Calculated properties

compound	functional	result
Fd-3m Si(111) on Fm-3m LiF(100), fit 2	r2SCAN+rVV10	smallest cross-interface atomic separation 1.80 Å
Im-3m V(110) on I4/mmm Dy2O2Te(101)	r2SCAN+rVV10	smallest cross-interface atomic separation 1.98 Å; interface dipole (ID) 3.38 eV